Calculated properties

| Compound | Symmetry | System | Theory | Remark | Result |
|---|---|---|---|---|---|
| rock-salt PbSe | Fm-3m | interstitial F, with the pure elements as reservoirs | HSE06 hybrid DFT | a lower state may be missing; not checked against measurements | formation energy with Fermi level in mid gap -2.19 eV; most stable charge with Fermi level in mid gap -1 e; formation energy with Fermi level at valence band top (charge -1) -1.83 eV |
| MgZnSe2 | P-4m2 | Sb on Zn's site, an ordered alloy, in the growth that favours it most, with chemical potentials relative to the elements of 0 eV for Sb and -1.18 eV for Zn | r2SCAN+rVV10 with HSE06 band edges | not checked against measurements | formation energy with Fermi level in mid gap 1.33 eV |
| BiSbTe$_3$ | #10 | Mn-on-Sb substitution, atomically ordered alloy, each species in equilibrium with its pure elemental phase | rev-vdW-DF2 with HSE06 band edges | an unsure finite-size correction; not checked against measurements | formation energy with Fermi level in mid gap 0.10 eV; most stable charge with Fermi level in mid gap -1 e |
| GeSi3 | P-4m2 | Mg on Si's site, an ordered alloy, on the 2g site with 2 Si + 2 Ge neighbours at a mean 2.38 Å, with the pure elements as reservoirs | rev-vdW-DF2 with HSE06 band edges | not checked against measurements | formation energy with Fermi level in mid gap 2.08 eV; most stable charge with Fermi level in mid gap -1 e |
| Al2SbAs | P-4m2 | La on Al's site, an ordered alloy, with the pure elements as reservoirs | r2SCAN+rVV10 with HSE06 band edges | not converged with the cell's size; not checked against measurements | formation energy with Fermi level in mid gap -0.21 eV; most stable charge with Fermi level in mid gap 0.00 e |
| ordered Ga$_{0.5}$Al$_{0.5}$Sb | #115 | Ta-on-Al substitution, atomically ordered alloy, each species in equilibrium with its pure elemental phase | r2SCAN+rVV10 with HSE06 band edges | not checked against measurements | formation energy with Fermi level in mid gap 2.86 eV; most stable charge with Fermi level in mid gap 0.00 e |
| ordered In$_{0.125}$Al$_{0.875}$N | #8 | Sr-on-Al substitution, ordered compound, not a random alloy, Wyckoff site 2a, 4 × N at d$_{avg}$ = 1.91 Å, Δμ$_i$ = 0 for every element i (relative to the pure element) | r2SCAN with HSE06 band edges | not converged with the cell's size; not checked against measurements | formation energy with Fermi level in mid gap 4.27 eV; most stable charge with Fermi level in mid gap -1 e |
| ZnTe | F-43m | Bi on Zn's site, with the pure elements as reservoirs | r2SCAN+rVV10 with HSE06 band edges | not checked against measurements | formation energy with Fermi level in mid gap 2.30 eV; most stable charge with Fermi level in mid gap 1 e |
| α-As$_2$Se$_3$ | - | K-on-As substitution, 3-fold Se-coordinated 4e site, d$_{avg}$ = 2.42 Å, each μ fixed at its elemental-phase value | r2SCAN+rVV10 with HSE06 band edges | not checked against measurements | formation energy with Fermi level in mid gap -1.18 eV; most stable charge with Fermi level in mid gap 0.00 e |
| rhombohedral BaO$_3$Ti | #160 | N-on-O substitution, each chemical potential set to the energy per atom of the pure element | HSE06 hybrid DFT | not checked against measurements | formation energy with Fermi level in mid gap 4.94 eV; most stable charge with Fermi level in mid gap -1 e; formation energy with Fermi level at valence band top (charge +4) -1.29 eV; formation energy with Fermi level at valence band top (charge +3) -0.10 eV; formation energy with Fermi level at valence band top (charge +2) 1.67 eV; formation energy with Fermi level at valence band top (charge -1) 7.02 eV |
| wurtzite BeO | P63mc | Rh on Be's site, with the pure elements as reservoirs | rev-vdW-DF2 with HSE06 band edges | not checked against measurements | formation energy with Fermi level in mid gap 9.61 eV; most stable charge with Fermi level in mid gap 0.00 e |
| alpha-GeSe | #62 | Pt-on-Ge substitution, each chemical potential set to the energy per atom of the pure element | HSE06 hybrid DFT | a hybrid suits this metal reservoir poorly; not checked against measurements | formation energy with Fermi level in mid gap 0.45 eV; most stable charge with Fermi level in mid gap 0.00 e; formation energy with Fermi level at valence band top (charge 0) 0.45 eV; formation energy with Fermi level at valence band top (charge -2) 2.19 eV |
| orthorhombic S$_3$Sb$_2$ | - | Li at an interstitial site, each chemical potential set to the energy per atom of the pure element | r2SCAN+rVV10 with HSE06 band edges | a lower state may be missing; not checked against measurements | formation energy with Fermi level in mid gap -1.81 eV; most stable charge with Fermi level in mid gap 1 e |
| Al$_2$MgO$_4$ spinel | - | Ru-on-Al substitution, each chemical potential set to the energy per atom of the pure element | rev-vdW-DF2 with HSE06 band edges | not checked against measurements | formation energy with Fermi level in mid gap 6.72 eV; most stable charge with Fermi level in mid gap 0.00 e |
| ordered In$_{0.5}$Al$_{0.5}$P | #115 | Ti-on-In substitution, each chemical potential set to the energy per atom of the pure element | HSE06 hybrid DFT | a hybrid suits this metal reservoir poorly; not checked against measurements | formation energy with Fermi level in mid gap -0.39 eV; most stable charge with Fermi level in mid gap 0.00 e; formation energy with Fermi level at valence band top (charge +1) -1.01 eV; formation energy with Fermi level at valence band top (charge 0) -0.39 eV; formation energy with Fermi level at valence band top (charge -1) 1.41 eV |
| luzonite Ga$_{0.75}$Al$_{0.25}$As | #215 | Pd-on-Al substitution, atomically ordered alloy, each species in equilibrium with its pure elemental phase | HSE06 hybrid DFT | a hybrid suits this metal reservoir poorly; not checked against measurements | formation energy with Fermi level in mid gap 2.20 eV; most stable charge with Fermi level in mid gap -1 e; formation energy with Fermi level at valence band top (charge +1) 2.12 eV; formation energy with Fermi level at valence band top (charge 0) 2.34 eV; formation energy with Fermi level at valence band top (charge -1) 3.04 eV; formation energy with Fermi level at valence band top (charge -2) 4.27 eV |
| c-BP | - | Pd-on-B substitution, each chemical potential set to the energy per atom of the pure element | rev-vdW-DF2 with HSE06 band edges | not checked against measurements | formation energy with Fermi level in mid gap 3.83 eV; most stable charge with Fermi level in mid gap 0.00 e |
| α-Bi$_2$Te$_3$ | - | Ge-on-Bi substitution, each chemical potential set to the energy per atom of the pure element | rev-vdW-DF2 with HSE06 band edges | not checked against measurements | formation energy with Fermi level in mid gap 0.41 eV; most stable charge with Fermi level in mid gap -1 e |
| Ge4Se3S | P-1 | H on S's site, an ordered alloy, with the pure elements as reservoirs | r2SCAN+rVV10 with HSE06 band edges | not checked against measurements | formation energy with Fermi level in mid gap 2.48 eV; most stable charge with Fermi level in mid gap 1 e |
| zincblende InSb | - | K-on-In substitution, each chemical potential set to the energy per atom of the pure element | rev-vdW-DF2 with HSE06 band edges | an unsure finite-size correction; not converged with the cell's size; not checked against measurements | formation energy with Fermi level in mid gap 1.10 eV; most stable charge with Fermi level in mid gap 0.00 e |
| tetragonal PbTiO3 | P4mm | Er on Ti's site, with the pure elements as reservoirs | HSE06 hybrid DFT | a hybrid suits this metal reservoir poorly; the guest's 4f shell is frozen; not checked against measurements | formation energy with Fermi level in mid gap 0.53 eV; most stable charge with Fermi level in mid gap -1 e; formation energy with Fermi level at valence band top (charge -1) 2.09 eV |
| zincblende CdTe | #216 | Sc-on-Cd substitution, each chemical potential set to the energy per atom of the pure element | HSE06 hybrid DFT | a hybrid suits this metal reservoir poorly; not checked against measurements | formation energy with Fermi level in mid gap -1.47 eV; most stable charge with Fermi level in mid gap 1 e; formation energy with Fermi level at valence band top (charge +1) -2.26 eV |
| 2H-MoSe$_2$ | - | Sr-on-Mo substitution, each chemical potential set to the energy per atom of the pure element | r2SCAN+rVV10 with HSE06 band edges | not converged with the cell's size; not checked against measurements | formation energy with Fermi level in mid gap 2.58 eV; most stable charge with Fermi level in mid gap -1 e |
| ordered Ga$_{0.875}$Al$_{0.125}$As | #216 | B-on-Ga substitution, ordered compound, not a random alloy, Wyckoff site 4a, 4 × As at d$_{avg}$ = 2.46 Å, Δμ$_i$ = 0 for every element i (relative to the pure element) | HSE06 hybrid DFT | not checked against measurements | formation energy with Fermi level in mid gap 1.70 eV; most stable charge with Fermi level in mid gap 0.00 e; formation energy with Fermi level at valence band top (charge 0) 1.70 eV |